wurtzite GaN(0001) capacitor with Zr(0001) electrodes under short-circuit boundary conditions, 8 cation planes thick, hcp Zr strained to fit the film, single domain
functional: r2SCAN+rVV10
remark: not checked against measurements
lower principal epitaxial strain of the electrode on the film (tensile positive): -1.7 %
major principal strain imposed on the electrode to fit the film (positive in tension): -1.7 %

AlN (aluminum nitride), Al-site Ge, net spin moment: 1 μB for charge 0, 0 μB for charge -1
functional: HISS
remark: one charge is never the lowest (negative U)
mass-weighted structural difference ΔQ = (Σ m_i ΔR_i²)^½ between charge states 0 and -1: 4.26 amu^½ Å
largest atomic displacement between the 0 and -1 charge states: 0.79 Å